First-principles data

(001) tetragonal Ac₅InTe₄ surface (No. 87) by r2SCAN+rVV10 => E_vac − E_F 2.81 eV
(10-1) monoclinic RbFe₃Te₃ surface (No. 11) by DFT (r2SCAN) => E_vac − E_F 3.46 eV
CdAlGe3Si3AsS (R3m), (11-20) surface by DFT (r2SCAN) => E_vac − E_F 4.64 eV
(11-1) beta-divanadium hydride surface (No. 12) by DFT (r2SCAN) => E_vac − E_F 4.78 eV
La2GeS (I41/amd), (101) surface by DFT (r2SCAN) => E_vac − E_F 2.83 eV
(01-12) trigonal Sc₃SiTe₂ surface (No. 164) by DFT (r2SCAN) => E_vac − E_F 3.60 eV
Bi3IrO7 (Cmcm), (011) surface by DFT (r2SCAN) => E_vac − E_F 4.90 eV
(201) orthorhombic MnRuSn surface (No. 62) by DFT (r2SCAN) => E_vac − E_F 4.09 eV
(11-20) hexagonal LiHf₂Ta₃P₆ surface (No. 193) by DFT (r2SCAN) => E_vac − E_F 3.74 eV
(001) orthorhombic CoPtSi surface (No. 62) by DFT (r2SCAN) => E_vac − E_F 4.86 eV
(010) orthorhombic LiThSb₂ surface (No. 57) by r2SCAN+rVV10 => E_vac − E_F 4.15 eV
SrNbO3 (Imma), (100) surface by DFT (r2SCAN) => E_vac − E_F 3.57 eV